DFT results

Compound & Symmetry & Case & Method & Remark & Result & experimental value \\
\hline
Ga$_{3}$Ge$_{2}$ & P222$_{1}$ & - & r2SCAN & - & mean atomic volume 21.4 A^3/atom & - \\
Mn$_{2}$Nb(114) slab & I4/mmm & - & r²SCAN+rVV10 & - & electron work function 3.77 eV & - \\
As$_{4}$Fe$_{2}$Ni$_{2}$Pd & Cm & - & r²SCAN+rVV10 & - & mean atomic volume 15.0 A^3/atom & - \\
GeHfO$_{6}$Sn & P321 & no spin & r²SCAN+U+rVV10 & - & formation energy per atom -2.60 eV/atom & - \\
BRhSc & Cmcm & - & r2SCAN & - & formation energy per atom -0.69 eV/atom & - \\
InO$_{4}$Os & P2/c & - & r2SCAN & not an altermagnet & degree of spin polarisation of a current flowing in the best direction 0.00 %; maximal altermagnetic spin-splitting energy 0.00 eV; average altermagnetic spin splitting 0.000 eV & - \\
Be$_{3}$Mn & Pmmn & - & r2SCAN & - & maximum magnetic moment on an individual atom 2.73 Bohr magnetons; net magnetization 0.00 T; absolute spin polarisation at the Fermi level 0.00 %; energy gain of the FM state over the most stable alternative spin configuration -154 meV per magnetic atom & - \\
CdSnGeSb2 & Imma & - & r²SCAN+rVV10 & - & formation energy per atom 0.04 eV/atom & - \\
Ga2Mo3N6 & Cmcm & - & r2SCAN & - & mean atomic volume 10.8 A^3/atom & - \\
BiCdNa$_{3}$O & Cmcm & - & r²SCAN+rVV10 & - & mean atomic volume 21.7 A^3/atom & - \\
AlTiY$_{2}$ & Fm$\bar{3}$m & - & r2SCAN & - & net magnetization 0.00 μB/atom & - \\
ScAlZrSe5 & C2/m & - & r²SCAN+rVV10 & - & mean atomic volume 25.7 A^3/atom & - \\
Al$_{2}$IrO$_{5}$ & Cmcm & - & r2SCAN & - & formation energy per atom -2.22 eV/atom & - \\
AgCuPtS$_{2}$ & P2 & - & r²SCAN+rVV10 & - & mean atomic volume 17.4 A^3/atom & - \\
B$_{3}$Ni$_{4}$ & Pnma & - & r2SCAN & - & formation energy per atom -0.28 eV/atom & formation enthalpy -179.1 kJ/mol (orthorhombic, 298 K) \\
Cu3Zn2O5 & P2 & - & r2SCAN & - & volumetric mass density 5.93 g cm⁻³; formation energy ΔE$_{cp}$ relative to the most competing phases 33 meV per atom; atomization energy per atom 3.97 eV/atom & - \\